{"formula": "bare Ru(0001)", "case": "reaction HfCp(NMe2)3 → C11H22HfN3* + H* (by C-H scission; HfCp(NMe2)3 = (cyclopentadienyl)tris(dimethylamido)hafnium) at a full inhibitor layer of bis(dimethylamino)dimethylsilane (bound by SiMe2(NMe2)2 → SiC6H17N2* + ½ H2; 1.9 per nm²), less one molecule per cell,, 1.57 nm² cell", "xc": "r²SCAN+rVV10", "transition-state C–H distance (reacting atoms) [angstrom]": 1.43, "transition-state H–Ru distance (reacting atoms) [angstrom]": 1.68, "transition-state C–Ru distance (reacting atoms) [angstrom]": 2.52}
{"formula": "diamond cubic Si", "case": "tin–silicon defect pair (Sn(Si)–Si(i)), charge +1, spin 1/2, about Cs symmetry, nucleus: Si with 6 Si at 2.43 to 2.77 Å and 1 Sn at 2.68 Å, part of the defect and with the most spin", "xc": "DD-PBE0 on HSE06 geometries", "remark": "this charge is never the stable one", "site spin magnetisation (Voronoi-cell integration) [electrons]": 0.210}